r²SCAN predicts that a (100)-oriented Al$_{4}$ScCsCTe$_{2}$Se$_{4}$ surface (I$\bar{4}$m2, no. 119) has a surface energy γ of 0.43 J/m2.
r²SCAN predicts that a (10$\bar{1}$4)-oriented calcium nitride bromide surface (R$\bar{3}$m, no. 166) has a surface energy γ of 0.50 J/m2.